Computed values

* LaAuSe$_{2}$ (space group C2/m), in the unit cell of LaAuS$_{2}$: DFT-HSE06 calculated E$_{g}$^dir 2.037 eV
* Cd$_{4}$S$_{2}$SeTe (space group Cm): optB88-vdW (remark: without LO-TO splitting) highest-frequency Γ mode without LO–TO splitting 253 cm^-1
* RbCaSbI$_{6}$ (space group P312), (0001)-plane biaxial strain: -0.75%: DFT-HSE06 lattice constant a 7.904 Å, unit-cell parameter c 8.257 Å, theoretical density 3.749 g/cm3, average nearest-neighbor distance 3.118 Å, minimum first-shell distance around Rb 3.731 Å, longest Rb–neighbour distance in the first coordination sphere 3.731 Å
* CaCdZnO$_{3}$ (space group P2$_{1}$/m): DFT-r2SCAN calculated band-gap energy 2.0 eV
* La$_{3}$Bi$_{6}$SbAs$_{2}$ (space group C2/m), (010)-plane biaxial strain: +1%, cell clamped out of plane: DFT-r2SCAN mean density of states in a window of roughly ±0.4 eV centred on E$_{F}$ 0.559 states/eV per atom, strain energy per atom 2.417 meV per atom, average in-plane normal stress (+ tensile, − compressive) 1.280 GPa
* KAu$_{2}$P$_{2}$ (space group I4/mmm): rVV10 volume per atom 21 Å³ per atom
* ScPd$_{2}$Sb (space group I4/mmm): DFT-HSE06 (remark: doubtful: it includes the strain energy of another functional's geometry) formation enthalpy -1.1 eV/atom
* antimony monophosphide (space group P-3m1): rVV10 calculated band-gap energy 0.0 eV